With WC, we obtain for LuOs2 (P63/mmc) (remark: doubtful: it includes the strain energy of another functional's geometry) an energy of formation of -0.3 eV/atom. With r²SCAN+rVV10, we obtain for WMoVS6 (Cm) (remark: doubtful: it includes the strain energy of another functional's geometry) an energy of formation of -1.0 eV/atom. Calculations on ScInSe3 (P3m1) with DFT (LDA) (remark: doubtful: it includes the strain energy of another functional's geometry) yield an energy of formation of -1.1 eV/atom. Calculations on HfTiN (Pmn2_1) with SevenNet-l3i5 (machine-learned potential) yield an energy of formation of -1.3 eV/atom. With DFT-PBE, we obtain for YAlO3 (yttrium orthoaluminate) (R32) an energy of formation of -3.1 eV/atom. When YAlO3 (perovskite, Pnma) is measured, the formation enthalpy is -1813.4 kJ/mol (298 K). Calculations on AgCuIn4 (I422) with DFT-PBE (remark: doubtful: it includes the strain energy of another functional's geometry) yield an energy of formation of 0.0 eV/atom. Calculations on PbGeF4 (P2_1) with r²SCAN+rVV10 (remark: doubtful: it relaxed to a cell whose proportions differ from the given one's by over 8%) yield an energy of formation of -2.4 eV/atom. With MACE-MPA-0 (machine-learned potential), we obtain for BaSrPb2S4O16 (Pm) an energy of formation of -2.0 eV/atom. Calculations on ordered Si1.5Sn0.5C (Cm) with PET-OMat-S (machine-learned potential) yield an energy of formation of 0.5 eV/atom. Calculations on Sb6STe8 (C2/m) with SCAN (remark: doubtful: it includes the strain energy of another functional's geometry) yield an energy of formation of -0.1 eV/atom. Calculations on a nanosheet of CuSn3O4 (I4mm) (1L nanosheet) with rev-vdW-DF2 yield an energy of formation of -1.1 eV/atom. With PBE+D3, we obtain for Ge2As2O (Cmc2_1) an energy of formation of -0.4 eV/atom. Calculations on CoNiSi2 (Pmm2) with DFT-PBE yield an energy of formation of -0.5 eV/atom. With PBE+D3(BJ), we obtain for ScNbN2Br2 (Pmm2) an energy of formation of -1.5 eV/atom. Calculations on Nb3Co3Ni5 (Cm) with DFT-PBE yield an energy of formation of -0.2 eV/atom. Calculations on Ba4S3O (Pm-3m) with DFT-PBEsol yield an energy of formation of -2.1 eV/atom. Calculations on CuAuSn (I4/mmm) with DFT (LDA) (remark: doubtful: it includes the strain energy of another functional's geometry) yield an energy of formation of -0.1 eV/atom. With SevenNet-l3i5 (machine-learned potential), we obtain for Ga5AlP3N3 (Cm) an energy of formation of -0.3 eV/atom. With DFT-PBE, we obtain for C40 tantalum disilicide (P6_222) an energy of formation of -0.5 eV/atom. Experiment gives it a formation enthalpy of -119.3 kJ/mol (298 K). With DFT-PBE, we obtain for a nanosheet of ordered Mo0.75W0.25S2 an energy of formation of -0.9 eV/atom. Calculations on TaW3S6Te2 (P3m1) with rev-vdW-DF2 yield an energy of formation of -0.7 eV/atom. Calculations on Sc2TiSiO7 (Cm) with SevenNet-0 (machine-learned potential) yield an energy of formation of -3.3 eV/atom. Calculations on ordered In0.125Ga0.875Se (Pm) with PET-MAD-S 1.6+D3(BJ) (machine-learned potential) yield an energy of formation of -0.7 eV/atom. With DFT-PBEsol, we obtain for Sn2PbSi2Ge5 (C2) an energy of formation of 0.1 eV/atom. Calculations on ordered Sn0.375Ge0.375Si0.25 (Fmm2) with DFT (LDA) yield an energy of formation of 0.1 eV/atom. Calculations on ordered Cd0.4Hg0.2Zn0.4Se0.6S0.4 (Cm) with DFT-PBE yield an energy of formation of -0.6 eV/atom. With r²SCAN+D3(BJ), we obtain for Cd2Zn2SeTe3 (R3m) (remark: doubtful: it includes the strain energy of another functional's geometry) an energy of formation of -0.6 eV/atom. With DFT-PBEsol, we obtain for MgCdZnO3 (P3m1) an energy of formation of -1.7 eV/atom. With PBE+D3(BJ), we obtain for ordered GeAs0.5P0.5 (Cm) an energy of formation of 0.0 eV/atom. With SevenNet-0 (machine-learned potential), we obtain for Al2Ge2O7 (C2/c) an energy of formation of -2.3 eV/atom. Calculations on ordered SrSe0.25S0.75 (Pm-3m) with PET-OMAD-S+D3(BJ) (machine-learned potential) yield an energy of formation of -2.3 eV/atom. With PET-MAD-S 1.6 (machine-learned potential), we obtain for rock-salt yttrium monosulfide (Fm-3m) an energy of formation of -2.3 eV/atom.